r2SCAN gives barium neptunium molybdenum oxide (Ba2NpMoO6) (#87) a crystallographic density D_x of 7.68 g/cm3, an energy above the lowest-energy combination of other phases of 38 meV/atom and a cohesive energy per atom of 6.11 eV per atom.
r²SCAN+rVV10 gives SrAg2SiS4 (#121) a crystallographic density D_x of 4.43 g/cm3, an energy above the lowest-energy combination of other phases of -12 meV/atom and a cohesive energy per atom of 4.20 eV per atom. Experiment gives it a density of 4.379 g/cm³ (tetragonal, X-ray density).
r2SCAN predicts that ε-Bi2O3 (#56) has a crystallographic density D_x of 8.51 g/cm3, an energy above the lowest-energy combination of other phases of -40 meV/atom and a cohesive energy per atom of 3.90 eV per atom. Experiment gives Bi2O3 (P21/c) a cohesive energy of 1735.6 kJ/mol, or 3.5977 eV per atom (298 K, standard enthalpy of atomisation). Experiment gives Bi2O3 (α, P21/c) a density of 9.39 g/cm³.
r²SCAN+U gives Ba2Co(PO4)2 (#14) a crystallographic density D_x of 4.54 g/cm3 and an energy above the lowest-energy combination of other phases of 11 meV/atom.
r2SCAN predicts that Ag2InBS4 (#82) has a crystallographic density D_x of 4.82 g/cm3, an energy above the lowest-energy combination of other phases of 23 meV/atom and a cohesive energy per atom of 3.72 eV per atom.
r2SCAN gives hafnium nickel germanide (Hf3Ni4Ge4) (#71) a crystallographic density D_x of 10.91 g/cm3, an energy above the lowest-energy combination of other phases of 17 meV/atom, a cohesive energy per atom of 5.52 eV per atom and a total density of states (TDOS) at E_F of 0.30 per eV per atom.
r2SCAN predicts that samarium scandium oxide (Sm3ScO6) (#148) has a crystallographic density D_x of 6.52 g/cm3 and an energy above the lowest-energy combination of other phases of 5 meV/atom.
r²SCAN+rVV10 predicts that Ag8Cd3Ge4WTe12Se4 (#8) has a crystallographic density D_x of 6.04 g/cm3, an energy above the lowest-energy combination of other phases of 118 meV/atom, a cohesive energy per atom of 3.06 eV per atom and a total density of states (TDOS) at E_F of 0.04 per eV per atom.
r2SCAN gives intermetallic HfMn3Pd12 (#123) a crystallographic density D_x of 11.13 g/cm3, an energy above the lowest-energy combination of other phases of 4 meV/atom, a cohesive energy per atom of 4.58 eV per atom and a total density of states (TDOS) at E_F of 0.62 per eV per atom.
r²SCAN+rVV10 predicts that silver gallium tin telluride (AgGaSnTe4) (#82) has a crystallographic density D_x of 5.79 g/cm3, an energy above the lowest-energy combination of other phases of 11 meV/atom and a cohesive energy per atom of 3.04 eV per atom.
r2SCAN gives intermetallic Y3Ru2Hg (#123) a crystallographic density D_x of 8.60 g/cm3, an energy above the lowest-energy combination of other phases of -2 meV/atom, a cohesive energy per atom of 4.68 eV per atom and a total density of states (TDOS) at E_F of 0.58 per eV per atom.
r2SCAN gives Sc3AsTe3 (#11) a crystallographic density D_x of 5.19 g/cm3, an energy above the lowest-energy combination of other phases of 52 meV/atom, a cohesive energy per atom of 4.54 eV per atom and a total density of states (TDOS) at E_F of 0.10 per eV per atom.
r²SCAN+U gives lutetium copper tungsten oxide (Lu24Cu7WO48) (#1) a crystallographic density D_x of 9.44 g/cm3 and an energy above the lowest-energy combination of other phases of 100 meV/atom.
r²SCAN+rVV10 predicts that bismuth gallium selenide (BiGaSe3) (#40) has a crystallographic density D_x of 5.90 g/cm3, an energy above the lowest-energy combination of other phases of 35 meV/atom and a cohesive energy per atom of 3.25 eV per atom.
HSEsol predicts that Ir7MoN16 (P1) has a crystallographic density D_x of 12.91 g/cm3 and an energy above the lowest-energy combination of other phases of 290 meV/atom.
PBEsol gives HoGaO3 (Pnma) a crystallographic density D_x of 8.69 g/cm3 and an energy above the lowest-energy combination of other phases of 22 meV/atom.
r2SCAN gives Hf2Zr3N4 (C2/m) a crystallographic density D_x of 9.58 g/cm3, an energy above the lowest-energy combination of other phases of 30 meV/atom, a cohesive energy per atom of 7.18 eV per atom and a total density of states (TDOS) at E_F of 0.44 per eV per atom.
r2SCAN predicts that Zr5Se4 (I4/m) has a crystallographic density D_x of 6.41 g/cm3, an energy above the lowest-energy combination of other phases of 107 meV/atom, a cohesive energy per atom of 5.57 eV per atom and a total density of states (TDOS) at E_F of 0.64 per eV per atom.
r2SCAN predicts that copper platinum sulfide (Cu3Pt3S8) (#166) has a crystallographic density D_x of 6.78 g/cm3, an energy above the lowest-energy combination of other phases of 8 meV/atom, a cohesive energy per atom of 4.13 eV per atom and a total density of states (TDOS) at E_F of 0.21 per eV per atom.
rev-vdW-DF2 predicts that ZrGeTe (#129) has a crystallographic density D_x of 7.43 g/cm3, an energy above the lowest-energy combination of other phases of -64 meV/atom and a total density of states (TDOS) at E_F of 0.21 per eV per atom. When it is measured, the density is 7.51 g/cm³ (tetragonal, directly measured, not X-ray).
r²SCAN+U predicts that chromium uranium oxide (CrUO4) (#60) has a crystallographic density D_x of 8.00 g/cm3 and an energy above the lowest-energy combination of other phases of -31 meV/atom.
r2SCAN predicts that intermetallic YThIr2 (#225) has a crystallographic density D_x of 13.60 g/cm3, an energy above the lowest-energy combination of other phases of 150 meV/atom, a cohesive energy per atom of 6.90 eV per atom and a total density of states (TDOS) at E_F of 0.45 per eV per atom.
r2SCAN predicts that gamma-Ca2SiO4 has a crystallographic density D_x of 2.98 g/cm3, an energy above the lowest-energy combination of other phases of -24 meV/atom and a cohesive energy per atom of 6.21 eV per atom. As measured, Ca2SiO4 (Pnma) has a density of 2.96 g/cm³ (γ, powder, X-ray diffraction).
r2SCAN predicts that tantalum niobium carbide (Ta2Nb2C3) (#166) has a crystallographic density D_x of 11.20 g/cm3, an energy above the lowest-energy combination of other phases of 19 meV/atom, a cohesive energy per atom of 8.06 eV per atom and a total density of states (TDOS) at E_F of 0.22 per eV per atom.